DFT results

crystal	symmetry	theory	absolute value of eQV_zz/h at the ruthenium nucleus [MHz]	highest-frequency Ru NQR line [MHz]	V_zz(In) [×10²¹ V/m²]	η_Q(In)	absolute value of eQV_zz/h at the indium nucleus [MHz]	highest-frequency In NQR line [MHz]
CoInRu₂Sc₄	R3̄m, rhombohedral	r²SCAN	10.6	3.02	-1.26	0.34	23.6	3.89